Compound, Symmetry, System, Theory, Density of electronic states g(E) within roughly 0.2 eV on either side of the Fermi level [states/eV per atom]
MgZrZn2, #123, "(1 1 0) facet, 6.5 Å thin film", r²SCAN, 0.718
YCuZn, #189, "(10-10) facet, 6.1 Å thin film", GGA-PBEsol, 0.977